{"compound": "orthorhombic Ca2BiInS5 (calcium bismuth indium sulfide)", "space_group": "Cmc2_1", "method": "r2SCAN meta-GGA", "hole eff. mass (directional harmonic avg.) [mₑ]": 0.621}